- amorphous SiO2 containing 1.4 free OH per nm², ligand transfer O* + SiF4 → O-SiF3* + F*, which hands F to a top Si atom (originally bonded to 4 O), 1.45 nm² supercell: RPBE//r2SCAN+rVV10 (remark: not checked against measurements; one patch of a glass that a learned potential made; the site is in a strained three-membered ring; the surface is metastable, as it has a lower form) Ea from the adsorbed state 1.07 eV, ΔETS (relative to the separated reactants) 1.45 eV, reverse barrier 2.41 eV, largest cumulative energy rise between any state and a later one on the reaction pathway 1.45 eV
- otherwise H-saturated Ge(001)(2×1), reaction GeH3SiH3(g) → GeH2SiH3* + H* (dissociative adsorption) at the two atoms of one dimer (bare Ge and bare Ge), 2.56 nm² supercell: rev-vdW-DF2//r2SCAN+rVV10 (remark: r2SCAN+rVV10 missed its lab check on barriers) Ea from the adsorbed state 0.60 eV, energy of the transition state above the separated reactants 0.11 eV, reverse barrier 1.72 eV, max(Ej − Ei) over all states i and later states j of the reaction path 0.60 eV
- β-phase Si3N4 (0001) surface functionalized with OH at 6.0 groups/nm² and NH at 6.0 groups/nm², etch step (*N)2(*NH)SiF + HCl(g) → (*N)2SiClF···*NH2 (HCl adding across the Si-N back bond (to *NH)), cell area 1.50 nm²: HSE06-D3(BJ)//r2SCAN+rVV10 with a CCSD(T) cluster correction (remark: r2SCAN+rVV10 missed its lab check on barriers; the surface is metastable, as it has a lower form) Ea (from the adsorbed state) 1.36 eV